Calculated properties

With r2SCAN+rVV10, we obtain for a parallel-plate capacitor of wurtzite-type Al₀.₆₇Sc₀.₃₃N(0001) with both Pt(111) plates grounded (8 cation planes thick, ordered alloy with zigzag chains of the rarer cation, fcc Pt strained to fit the film, abrupt single-domain model, with 1 N removed and 1 O added for each outermost cation at its top interface, polarized away from the top interface, planes counted from the interface that the polarization points away from) (remark: not checked against measurements) a layer-resolved out-of-plane cation–anion polar shift (cation layer 8) of 0.57 Å. Calculations on an Al atom (bonded to 3 O at 1.77 to 2.17 Å and 1 C at 1.91 Å; 2.1 Å from the defect's centre; 0.9 Å into the amorphous Al2O3 from the interface at the C face (000-1) of 4H-SiC) at an O vacancy (charge +2; 1.8 Å into the amorphous Al2O3 from the interface at the C face (000-1) of 4H-SiC) in a stack of Al2O3 on 4H-SiC(0001) with HSE06 (remark: one small model of the interface; includes a wider rearrangement of the stack; atoms move off their sites) yield a ground-state intrinsic atomic orbital charge q_IAO of Al of 1.24 e. With ωB97M-V/SMD//B3LYP-D4, we obtain for the aqueous cleavage of the Si-O bond of Si(NH2)3-OSiH3 (a cluster model of silicon oxynitride) by HF with H3PO4 (3 further explicit waters, etchant at 1 mol/L, its parts already together, associative path) (remark: this method missed its lab check) a ΔE_elec of the adduct intermediate Int3 vs. separated reactants of -147.6 kJ/mol, an electronic energy of the fourth transition state relative to the separated reactants (Si-O forms and H transfer) of -135.0 kJ/mol, an electronic energy of the adduct formed as the fourth intermediate, taking the reactants at infinite separation as zero of -237.2 kJ/mol, an electronic energy of the fifth transition state relative to the separated reactants (Si-O breaks and 2 H transfers) of -134.6 kJ/mol and an electronic energy of the product complex relative to the isolated reactants of -172.2 kJ/mol. Calculations on cubic In₂O₃ (space group Ia3̄, cubic) (bixbyite-type structure, in tension along [110], other stresses relaxed) with PBEsol yield a true tensile stress σ at ε = 1% of 1.59 GPa, a true tensile stress σ at ε = 2.5% of 3.82 GPa, a true tensile stress σ at ε = 5% of 7.25 GPa, a true tensile stress σ at ε = 7.5% of 10.2 GPa, a true tensile stress σ at ε = 10% of 12.7 GPa and a true tensile stress σ at ε = 12.5% of 14.7 GPa. Calculations on a parallel-plate capacitor of wurtzite-type Al₀.₆₇Sc₀.₃₃N(0001) with both W(110) plates grounded (8 cation planes thick, ordered alloy with zigzag chains of the rarer cation, bcc W strained to fit the film, abrupt single-domain model, with 2/3 N added for each outermost cation at its top interface, polarized away from the top interface) with RPBE on r2SCAN+rVV10 geometries (remark: not checked against measurements; an electrode reconstructed; includes any change in the interface's reconstruction) yield a nitrogen addition energy measured from the stoichiometric interface, with an uncorrected N₂ reference at 0 K of -0.24 eV per N added. With HSE06, we obtain for a Mn-for-In substitution (MnIn) in zinc-blende InP (space group F4̄3m, cubic) (charge -1, spin 5/2, about Td symmetry, nucleus: Mn with 4 P at 2.48 Å, part of the defect and with the most spin) (remark: transition-metal guests' couplings missed their lab check; the orbital term is left out, and may be large) an isotropic hyperfine constant a of ⁵⁵Mn of -78.5 MHz and a dipolar part T of the ⁵⁵Mn hyperfine interaction (A∥ = a_iso + 2T) of 0.00 MHz. With r2SCAN, we obtain for a Zn atom (bonded to 4 O; 3.50 Å from the defect) (the higher in shift of 2 such) at an O vacancy with one H 3.8 Å away (charge -1; as H on metal; the missing O was bonded to 3 Ga; the metals nearest to the vacant site are Ga at 1.4 Å, In at 2.1 Å, Zn at 2.4 Å, Ga at 3.3 Å and Ga at 3.4 Å) in amorphous mixed oxide of indium, gallium and zinc in the atomic proportions 1:3:2 (remark: not checked against measurements; a learned potential made the glass; metals trap two of the electrons, and in HSE06 such forms are almost never as stable as charge +1; without the cell's charged background, about 0.2 eV higher per unit of positive charge; with the core hole its sign may differ) an initial-state zinc 1s core-electron binding energy minus its mean value in the film without defects of 0.53 eV and an initial-state Zn 1s core-level binding energy shift relative to the same atom in the defect-free structure of 0.04 eV. With HSE06, we obtain for the H-decorated V_N near the interface between SiO₂ and the polar GaN surfaces (5.9 Å into the GaN from interface 2, the N face, (000-1), of GaN against SiO2) (remark: one site in one model; not checked against measurements) an E_bind(H) w.r.t. H_i 4.8 Å into GaN, positive if bound, E_F at CBM(GaN) of 1.65 eV. Calculations on C on O's site next to interstitial Li in monoclinic HfO2 (space group P21/c) (charge +1, on the O site with 4 Hf at 2.14 to 2.25 Å) with r2SCAN (remark: such values missed their lab check, which had only other elements; the frozen core may make Hf's shifts 10 to 20% too large) yield an initial-state chemical shift of the hafnium 4f binding energy for one atom 2.1 Å from the centre of the defect, referenced to the perfect lattice of -0.30 eV, an initial-state chemical shift of the hafnium 4f binding energy for one atom 2.2 Å from the centre of the defect, referenced to the perfect lattice of -0.37 eV, an initial-state chemical shift of the hafnium 4f binding energy for one atom 2.3 Å from the centre of the defect, referenced to the perfect lattice of 0.20 eV, an initial-state chemical shift of the hafnium 4f binding energy for one atom 3.4 Å from the centre of the defect, referenced to the perfect lattice of 0.02 eV, an initial-state chemical shift of the hafnium 4f binding energy for one atom 3.5 Å from the centre of the defect, referenced to the perfect lattice of 0.14 eV and an initial-state chemical shift of the hafnium 4f binding energy for one atom 3.7 Å from the centre of the defect, referenced to the perfect lattice of 0.23 eV. With RPBE, we obtain for Pt at the Σ3 (111)[1-10] symmetric tilt grain boundary in bcc Mo (one solute atom per 0.69 nm²) (remark: only its sign in r2SCAN was checked against measurements) a Rice-Wang ΔW_sep per solute, no solute migration to a better surface site after cleavage (< 0 embrittling) of -0.04 eV. Calculations on α-quartz SiO2(10-10) with 7.6 vicinal silanols per nm², after replacing 5.3 OH per nm² by F (1.31 nm² cell) with r2SCAN+rVV10 yield a ⟨q_Bader⟩, added F, CN_Si = 1 of -0.86 e and an average F-Si distance for added F with 1 bonded Si neighbors of 1.572 Å. Calculations on the reaction of SiCl(CH₃)₂(OH) with H₂O to form SiCl(CH₃)(OH)₂ and CH₄ in the gas phase with ωB97X-D3(BJ) yield a bond length r(Si–C) (reactant 1, reacting bond) of 1.85 Å, a MBO of the reacting Si–C bond in reactant 1 of 1.16, a net charge on the Si atom in reactant 1 by Hirshfeld partitioning of 0.43 e, a bond distance d(H–O) (reactant 2, reacting bond) of 0.96 Å and a Mayer bond order of the second reactant's reacting hydrogen–oxygen bond of 1.00. With RPBE, we obtain for Ti at the coincidence interface of Cu(111) with Ta-terminated rock-salt TaN(111) (one solute atom per 0.72 nm², matched at 13:9 surface cells, rotated by 13.9°, TaN strained by -2.3% and -2.3%) (remark: the same calculation in r2SCAN missed its lab check; an idealized interface, with no sites tried inside the TaN; the partner has distorted; the conductor would break within itself first) a Δ(2γ_int) per solute atom in the Rice-Wang model, solute on the TaN fracture surface (negative = embrittling) of 0.45 eV. Calculations on the Mg–B complex (MgGa–BGa) in cubic GaAs (charge -1, Cs symmetry, local vibrational mode: the highest of 6) with r2SCAN yield a harmonic vibrational frequency shift on substituting ¹⁰B for the defect's ¹¹B of 24.0 1/cm. With RPBE, we obtain for a single Ru atom adsorbed at a close-packed step of Ni(100) (remark: the adatom is metastable, as it's lower once it enters or rearranges the surface) a d(Ni)_min at the bottom of the step of 2.44 Å, a Bader charge at the step's foot of -0.01 e and an absolute Hirshfeld spin moment at the foot of the step of 2.13 μ_B. Calculations on interstitial F in non-crystalline InGaZnO₄ (mean over 3 sites with 2 In + 1 Zn around the defect's anion) with HSE06 (remark: a learned potential made the glass; not checked against measurements; a lower hop is often missed; one hop doesn't show how mobile it is) yield a minimum hopping barrier E_b of F in charge state -1 of 1.00 eV. With rev-vdW-DF2, we obtain for Co(CH₂CHCH₂)(CO)(ads) → Co(CH₂CHCH₂)(ads) + CO(ads) on mixed-terminated (Co/Si) CoSi₂(110) a r(Co···C) of the scissile bond in the transition structure of 2.12 Å, a magnitude of the imaginary frequency at the transition state in the rigid-slab approximation of 141 1/cm, a q_Bader(ads) at the TS of -0.49 e and a ZPE correction to E_a,fwd of -0.01 eV. With binary-encounter-Bethe (BEB) theory on G0W0 levels//ωB97X-D3(BJ), we obtain for gaseous TiI4 (name: titanium tetraiodide) (remark: not checked against measurements) a σ_max (total electron-impact ionization) of 25.6 Å² and a peak position of the electron-impact ionization cross section of 55 eV. With ωB97M-V/SMD//B3LYP-D4 with no outer waters, we obtain for [Pd(C₂H₃O₂)(OH)(H₂O)₂] in aqueous solution (square planar, singlet, ligand bound by 1 carboxyl O; ligand, in any protonation state: acetate) a Wiberg bond order between palladium and the coordinated carboxyl oxygen of 0.37, a WBI(Pd–OH) of 0.54, a WBI_min(Pd–OH2) of 0.25 and a Pd–H₂O Wiberg bond order (highest value) of 0.26. With RPBE on r2SCAN geometries, we obtain for Sc diffusion by exchange with a vacancy in hexagonal Ti₂AlN (space group P6₃/mmc, hexagonal) (on Al's site, paired with a vacancy of Al) (remark: not checked against measurements; an upper bound; activation energies built on it missed their lab check) a barrier to migration parallel to the (001) plane of 0.73 eV and a highest saddle-point energy for solute jumps, relative to the most stable solute–vacancy pair of 0.40 eV. With PBEsol on HSE06 geometries, we obtain for the Zr–Zn complex (ZrAl–ZnAl) in α-Al₂O₃ (charge +1, spin 1/2, about C1 symmetry, nucleus: Al with 6 O at 1.85 to 2.02 Å, 2.02 Å from the atom with the most spin) a quadrupole coupling constant C_Q(²⁷Al) of 3.30 MHz and a spin density integrated over the atom's Voronoi cell of -0.003 electrons. With r2SCAN, we obtain for a substitutional iridium impurity at the bismuth site in Aurivillius-phase strontium bismuth tantalum oxide (space group Cmc21) (remark: the spin is unsure) a local magnetic moment on the Ir atom in charge state +2, within its PAW sphere of 1.05 μ_B, a local magnetic moment on the Ir atom in charge state +1, within its PAW sphere of 0.64 μ_B and a local magnetic moment on the Ir atom in charge state -1, within its PAW sphere of 0.81 μ_B. Calculations on a shorted capacitor of polar (Pca21) Hf0.5Zr0.5O2 (111) between Rh(111) electrodes (6 cation planes thick, ordered alloy, fcc Rh strained to fit the film, abrupt single-domain model, polarization counted from cubic fluorite, with 1 O added for each outermost cation at its top interface, polarized away from the top interface) with PBEsol with a finer k-mesh on r2SCAN+rVV10 geometries (remark: the same calculation in HSE06 missed its lab check) yield an electron Schottky barrier height with polarization pointing away from the interface of 2.41 eV, a Schottky barrier for electrons Φ_Bn (P toward the contact) of 1.90 eV, a p-type Schottky barrier with polarisation pointing away from the interface of 1.54 eV and a hole barrier Φ_h at the interface with positive bound polarization charge of 2.06 eV. With HSE06, we obtain for a Ga vacancy near the interface of HfO2 on GaN(0001) (0.9 Å into the GaN from interface 1, the Ga face, (0001), of GaN against HfO2, at a site bonded to 3 N + 1 O) (remark: one site in one model; the defect moves or rebonds away from this site; this method missed its lab check) an a_iso (14N, atom with the most spin, q = +2) of 45.5 MHz.